First-principles data

compound & space group & case & method & result \\
\hline
Ba$_{5}$SnS$_{6}$ & C2/m & (010) surface, 19.9-Å-thick slab & SCAN+rVV10 & electron affinity 1.17 eV \\
RbMgAgTe$_{2}$ & I$\bar{4}$m2 & - & DFT-r2SCAN & volume 32.3 Å³/atom \\